Simulation summary

bare Co(0001) surface, surface Co atom (bonded to 9 Co, and to Si of the adsorbate; level with the adsorbate-free surface's top heavy atom; one of 2 alike) beside the adsorbed product of the step SiMe3* → SiMe2* + Me* (earlier: SiMe3(NMe2) dissociates at its bond to NMe2), θ = 1.19 nm⁻² by RPBE ΔSCF on r2SCAN+rVV10 geometries (remark: its lab check passed, but had no case like this; its calibration, in a metal, may not carry over; the product may have lower forms; about the mean of a spin-split line) -> core-level Co 2p3/2 binding energy (from the Fermi level, calibrated to one measured line) 778.22 eV